When an O atom (bonded to 1 In, 2 Ga and 1 Zn; 2.96 Å from the defect) at interstitial H (charge -1; as H on metal; nearest metals Zn at 1.6 Å, Zn at 1.8 Å, Ga at 2.8 Å, Ga at 3.0 Å and In at 3.1 Å) in amorphous InGaZnO4 (cooled at 3 K/ps) is calculated with r2SCAN meta-GGA (remark: such values missed their lab check; a learned potential made the glass; usually not the lowest form at this charge), the ¹⁷O quadrupolar coupling constant C_Q is -4.15 MHz and the asymmetry parameter of the nuclear quadrupole interaction is 0.67.